Within HSE, C₅FeS₅ [C2/c] is found to have an electron effective mass of 2.84 electron masses.
Within mBJ, Bi₂Mg₂O₈Sr [R-3] is found to have an electron effective mass of 0.57 electron masses.
Ca4H6BrCl [C2/m] (+3% uniaxial strain along [010], other dimensions held) was studied in GGA-PBEsol (remark: doubtful), where its electron effective mass equals 0.58 electron masses.
CSe₂ [P4₂/mnm] (at a pressure of 1 GPa) was studied in rVV10, where its electron effective mass equals 0.70 electron masses.
BeGePSb [Cc] was studied in LMBJ, where its electron effective mass equals 0.33 electron masses.
Within DFT-LDA, ilmenite-type GeO₃Zn [R-3] (strained +1.5% in shear between [1-100] and [0001]) is found to have an electron effective mass of 0.24 electron masses.
Within TASK, C4H12Br6O4Ta2 [P-1] (at 1.5 GPa) (remark: doubtful) is found to have an electron effective mass of 5.35 electron masses.
Within GGA-PBEsol, AlCr₂LuO₆ [R3] (remark: doubtful) is found to have an electron effective mass of 2.43 electron masses.